DFT results

A Li-on-Ga substitution complexed with a F-on-O substitution (Li_Ga–F_O) in beta-gallium oxide (charge +2, spin 3/2, on the Ga site with 4 O at a mean 1.84 Å and the O site with 4 Ga at a mean 2.01 Å, about Cs symmetry, nucleus: O with 1 Li at 1.88 Å and 2 Ga at 2.02 Å, with the most spin) was studied in HSE06 (remark: the ground state is unsure), where its isotropic ¹⁷O hyperfine coupling a equals -16.4 MHz, its axial ¹⁷O hyperfine coupling b (A∥ = a + 2b) equals -44.6 MHz, its quadrupole coupling eQVzz/h of ¹⁷O equals -14.9 MHz, its field-gradient asymmetry η equals 0.18, its net spin on the atom (in its Voronoi cell) equals 0.924 electrons and its net s spin on the atom (in its PAW sphere) equals 0.013 electrons.

HO2⁻ oxidation of the Si-Si bond in SiH3-SiH3, a cluster model of silicon, in water (6 more waters included explicitly, 1 mol dm⁻³ etchant, oxidation proceeds stepwise) was studied in ωB97M-V/C-PCM//B3LYP-D4 (remark: this method missed its lab check), where its Gibbs energy of the reactant complex relative to the separated reactants (25 °C) equals 23.7 kJ/mol, its Gibbs energy of the first transition state relative to the separated reactants (Si-O forms, 25 °C) equals 30.7 kJ/mol, its Gibbs energy of the intermediate relative to the separated reactants (with the bond whole, 25 °C) equals 19.0 kJ/mol, its Gibbs energy of the second transition state relative to the separated reactants (Si-O forms, Si-Si breaks and O-O breaks, 25 °C) equals 60.5 kJ/mol and its Gibbs energy of the product complex relative to the separated reactants (25 °C) equals -505.6 kJ/mol.

An O atom (bonded to 4 Ga; 3.24 Å from the defect) at interstitial H (charge -1; as H on metal; nearest metals Ga at 1.5 Å, In at 2.3 Å, Ga at 3.2 Å, In at 3.3 Å and Ga at 3.3 Å) in amorphous In-Ga oxide (In:Ga = 1:1) was studied in r²SCAN (remark: such values missed their lab check; a learned potential made the glass; usually not the lowest form at this charge), where its quadrupole coupling C_Q of ¹⁷O equals 4.08 MHz and its field-gradient asymmetry η equals 0.71.

The reaction Mg-O + HCl → Mg-Cl + H-O of one molecule with one Mg-O bond in amorphous MgSiO3 (at one 1.92 Å bond picked as typical, with the attacked Mg bonded to 6 O, and the leaving O to 1 Si and 2 Mg at angles of 127° and 128° to the bond) was studied in PBE0-D3(BJ) on r²SCAN+rVV10 geometries (remark: a learned potential made the glass; the molecule falls apart with no barrier), where its theoretical gap of the cell at Γ (in the product) equals 6.45 eV.